According to unimolecular rate theory on CCSD(T)//PBE0-D3(BJ), gaseous ZnF2 (10 Pa in 100 Pa of N2) (remark: the same calculation in ωB97M-V missed its lab check on main-group rates) has a log10 of an upper bound on the total one-step unimolecular decomposition rate in s⁻¹ at 100 °C of -58.8, a log10 of an upper bound on the total one-step unimolecular decomposition rate in s⁻¹ at 200 °C of -44.0, a log10 of an upper bound on the total one-step unimolecular decomposition rate in s⁻¹ at 300 °C of -34.5 and a log10 of an upper bound on the total one-step unimolecular decomposition rate in s⁻¹ at 400 °C of -27.8.
At the CCSD(T)//ωB97X-D3(BJ) level, the gas-phase dissociative ionization e⁻ + Si(SiMe3)F2 → Si(SiMe3)F + F⁺ + 2 e⁻ (remark: not checked against measurements) shows a minimum energy thermochemically required for the reaction at 0 K of 22.87 eV.
At the r2SCAN with HSE06 band edges level, a Co_{Al} center in ordered Sc0.125Al0.875N (space group Cm, #8) (ordered alloy structure, 2a position with 4 bonds to N averaging 1.91 Å in the host, growth conditions minimizing the defect formation energy, μ − μ(element) = 0 eV for Co and -2.23 eV for Al) (remark: the host itself is unstable; the chemical potentials are unsure; not checked against measurements) shows a formation energy in the +2 charge state with the Fermi level at the valence band maximum of 0.42 eV, a formation energy in the +1 charge state with the Fermi level at the valence band maximum of 0.96 eV, a formation energy in the 0 charge state with the Fermi level at the valence band maximum of 2.16 eV, a formation energy in the -1 charge state with the Fermi level at the valence band maximum of 4.66 eV, a formation energy in the -2 charge state with the Fermi level at the valence band maximum of 9.45 eV and a formation energy with the Fermi level at midgap of 1.98 eV.
At the PBEsol + a Boltzmann size-effect model level, CrB-type ScSi (orientation-averaged, single crystal, diffuse surface scattering (p = 0)) (remark: not checked against measurements; its bulk resistivity comes from a calculation that missed its lab check) shows a line resistivity at 295 K (5 nm CD, aspect ratio 1) of 83.4 μΩ·cm, a line resistivity at 295 K (10 nm CD, aspect ratio 1) of 54.7 μΩ·cm, a line resistivity at 295 K (20 nm CD, aspect ratio 1) of 40.3 μΩ·cm and a line resistivity at 295 K (50 nm CD, aspect ratio 1) of 32.1 μΩ·cm.
According to HSE06 ΔSCF on r2SCAN+rVV10 geometries, an O atom (in ClMoO2; bonded to Mo; one of 2 alike) of the adsorbed product of the step N-H* + MoO2Cl2 → N-MoO2Cl* + HCl on Si(100)(2×1) with 0.5 ML NH2 and 0.5 ML H paired on each dimer, with NH2 confined to one side of the row (0.85 nm⁻² coverage) (remark: its lab check passed, but had no case like this; the product may have lower forms; less sure, as electrons probably drifted into a level that the hole pulls down) has an O 1s core ionization energy (relative to the vacuum level of the surface with no adsorbate, calibrated using one experimental peak) of 535.10 eV.
At the harmonic transition-state theory on r2SCAN+rVV10//rev-vdW-DF2 level, *NbBr3 → *NbBr2 + *Br on NbSi2(10-12) (Si-terminated) (remark: the same calculation in rev-vdW-DF2 missed its lab check on barriers; the surface itself rearranges) shows a log10 k_fwd (s⁻¹) at 200 °C of 6.9, a log10 k_fwd (s⁻¹) at 300 °C of 7.9, a log10 k_fwd (s⁻¹) at 400 °C of 8.6 and a log10(k_rev/s⁻¹) at 300 °C, per site at unit coverages of 8.1.
According to transition-state theory on optB88-vdW//r2SCAN+rVV10, the reaction [C4H10O3P]* + Mo(cht)(CO)3 → [C4H10O3P]Mo(cht)(CO)2* + CO (Mo(cht)(CO)3 = tricarbonyl(cycloheptatriene)molybdenum) at a full inhibitor layer of butylphosphonic acid (bound by BuPO3H2 → PC4H10O3* + ½ H2; 5.9 per nm²) on bare Mo(110) (1.54 nm² cell, gas at 10 Pa) (remark: not checked against measurements; from a constrained structure, not a true saddle; the final products' energy is unknown; with estimated vibrations) has a log10(net TOF / s⁻¹) at 150 °C, without competing reactions of -79.8, a log10(net TOF / s⁻¹) at 250 °C, without competing reactions of -65.4 and a log10(net TOF / s⁻¹) at 350 °C, without competing reactions of -55.6.
According to scalar-relativistic CCSD(T), an isolated pair of neutral Si and I atoms (lowest electronic state found, head-on collision, by centre-of-mass energy) (remark: not checked against measurements) has a distance of closest approach r0 at E = 1 eV of 1.878 Å, a distance of closest approach r0 at E = 3 eV of 1.799 Å, a distance of closest approach r0 at E = 10 eV of 1.629 Å, a distance of closest approach r0 at E = 30 eV of 1.396 Å, a distance of closest approach r0 at E = 100 eV of 1.078 Å and a distance of closest approach r0 at E = 300 eV of 0.809 Å.
At the DFT-r2SCAN level, an O vacancy near the interface of Hf0.5Zr0.5O2/SiO2 on the Si(001) substrate (0.1 Å into the amorphous Hf0.5Zr0.5O2 from interface 2, the first interface of SiO2 with Hf0.5Zr0.5O2, total charge +1, reaction: H in the O vacancy → the vacancy + H on a nearby anion) (remark: one path at one site in one model; the products have a lower arrangement; only H's modes are counted, with one too many at the saddle; not checked against measurements) shows a zero-point vibrational energy (ZPVE) correction to the forward barrier height, with H of -0.028 eV, a change in forward barrier height due to zero-point energy, deuterated of -0.020 eV, a ΔZPE‡_rev (H) of -0.101 eV, a change in reverse barrier height due to zero-point energy, D case of -0.071 eV, a zero-point energy correction to the reaction energy, with hydrogen of 0.073 eV and a reaction-energy shift from zero-point motion for ²H of 0.052 eV.
At the RPBE//rev-vdW-DF2 level, the dissociation of SiN(C(CH3)(NCH3))(CH3)* into Me-amd* and Si* on the Rh(111) surface (Me-amd: N,N'-dimethylacetamidinate) (remark: not checked against measurements) shows a ΔE of reaction with adsorbates at infinite separation of 0.24 eV.
At the DD-RSH-CAM level, a W_{Zr} center in ZrO2 (space group Pca21, #29) (remark: spin-orbit coupling matters here, and is left out; less sure for a partly filled d or f shell; the carriers may be the host's own; a charge may not be stable) shows a trap level Et − Ev (−3/−4) of 6.01 eV and a trap depth Ec − Et (−3/−4) of 0.46 eV.
At the r2SCAN-D4//ωB97X-D3(BJ) level, the gas-phase dissociative ionization e⁻ + BH2(NEtMe) → BH(NEtMe)⁺ + H + 2 e⁻ (remark: not checked against measurements) shows a minimum energy thermochemically required for the reaction at 0 K of 10.66 eV.
At the DFT-HSE06 level, I_Se in free-standing monolayer 2H-WSe2 (remark: such sites, shapes and spins missed their lab check) shows a total magnetic moment (spin only) in charge state +1 of 0.0 μB, a nearest-neighbor distance of the I atom (to W) in the +1 charge state of 2.73 Å, a Bader charge of the I atom in charge state +1 of -0.21 e, a total magnetic moment (spin only) in charge state 0 of 1 μB, a nearest-neighbor distance of the I atom (to W) in the 0 charge state of 2.79 Å and a Bader charge of the I atom in charge state 0 of -0.29 e.
According to HSE06 on r2SCAN geometries, an O atom (neighbours Zn at 2.00 Å (which has 4 O), Zn at 2.03 Å (4 O), In at 2.08 Å (4 O), In at 2.20 Å (5 O); 2.93 Å from the defect) at an O vacancy (charge 0; the missing O was bonded to 2 In and 2 Zn; nearest metals Zn at 1.8 Å, In at 1.9 Å, Zn at 2.2 Å, In at 2.5 Å and In at 2.9 Å) in amorphous indium gallium zinc oxide with an atomic ratio of In:Ga:Zn = 2:1:2 (remark: such values missed their lab check; a learned potential made the glass; it may ionize in a larger cell) has an oxygen-17 quadrupolar coupling C_Q of -2.58 MHz and an electric-field-gradient (EFG) asymmetry η of 0.85.
At the transition-state theory on r2SCAN+rVV10 level, diethyl disulfide adsorbed on bare W(110) (1.13 nm² cell) (remark: a lower, reacted state exists) shows an Arrhenius activation energy for molecular desorption (250 °C) of 2.48 eV, a log10 of the prefactor of molecular desorption in s⁻¹ at 250 °C of 17.7, a log10 of the rate constant for non-dissociative desorption in s⁻¹ at 150 °C of -11.8, a log10 of the rate constant for non-dissociative desorption in s⁻¹ at 250 °C of -6.2, a log10 of the rate constant for non-dissociative desorption in s⁻¹ at 350 °C of -2.3 and a log10 of the rate constant for non-dissociative desorption in s⁻¹ at 450 °C of 0.4.
At the ωB97X-D3(BJ) level, gaseous SO2F2⁻ (doublet, anion of: sulfuryl fluoride) shows a ZPE of 0.323 eV, a lowest harmonic wavenumber ν̃_min of 195 cm⁻¹ and a highest ν_harm of 1329 cm⁻¹.
According to scalar-relativistic r2SCAN, an isolated pair of neutral As and Sb atoms (lowest electronic state found, the interaction energy over the bare nuclei's repulsion) (remark: not checked against measurements) has a φ(r = 1.3 Å) of 0.00270, a φ(r = 1.4 Å) of 0.00187, a φ(r = 1.5 Å) of 0.00125, a φ(r = 1.6 Å) of 0.000779, a φ(r = 1.8 Å) of 0.000167 and a φ(r = 2 Å) of -0.000149.
According to LAK on r2SCAN geometries, an O atom (bonded to 1 In and 2 Ga; 3.46 Å from the defect) at interstitial H (charge +1; as a hydroxyl; nearest metals Ga at 2.3 Å, Ga at 2.5 Å, In at 3.2 Å, Ga at 3.4 Å and In at 3.5 Å) in amorphous InGaZnO4 generated with a cooling rate of 270 K/ps (remark: such values missed their lab check; a learned potential made the glass; includes a lasting rearrangement of the glass) has an oxygen-17 quadrupolar coupling C_Q of 5.08 MHz.
At the PBE0-D3(BJ)/SMD//B3LYP-D4 level, water-induced Si–Si bond scission in the SiH2(OH)-SiH3 cluster model of silicon in aqueous solution (direct mechanism in pure water, no adduct, 3 extra explicit H2O) (remark: this method missed its lab check; in ωB97M-V/SMD it lies below a neighboring minimum, so is no barrier from that side) shows a ΔG(separated reactants → TS2) at 25 °C with 2 H transfers in TS2 of 70.5 kJ mol⁻¹.
According to PBEsol on r2SCAN geometries, Ru migration by the interstitial mechanism in Ta (space group P42/mnm) (remark: the same calculation in r2SCAN missed its lab check) has a highest saddle-point energy relative to the substitutional solute of 4.36 eV.
At the RPBE on r2SCAN+rVV10 geometries level, one Pd atom on free-standing monolayer h-BN with an isolated B vacancy, rim-substituted by 3 O atoms (remark: the same calculation in r2SCAN+rVV10 missed its lab check) shows a binding energy at the most stable site, relative to the free atom (positive = bound) of 0.51 eV, a saddle-point energy for permeation relative to the free atom of 1.51 eV, a most favorable site energy, adatom on the perfect sheet as reference of -0.03 eV and an ETS for penetration vs. adatom on the pristine sheet of 1.99 eV.
According to CCSD(T)//ωB97X-D3(BJ), the gas-phase reaction e + OsH4 → OsH3 + H⁺ + 2e (remark: not checked against measurements) has a minimum energy thermochemically required for the reaction at 0 K of 16.58 eV.
At the B2GP-PLYP-D3(BJ)//ωB97X-D3(BJ) level, gaseous GaF (name: gallium monofluoride) shows a vertical ionization energy of 10.61 eV.
According to LAK on r2SCAN geometries, an In atom (bonded to 6 O at 2.07 to 2.63 Å) in amorphous In-Ga-Zn oxide (In:Ga:Zn = 5:1:6) (defect-free, quenched sample 3) (remark: such values missed their lab check, which had only other elements; a learned potential made the glass) has a ¹¹⁵In quadrupolar coupling constant C_Q of -313 MHz.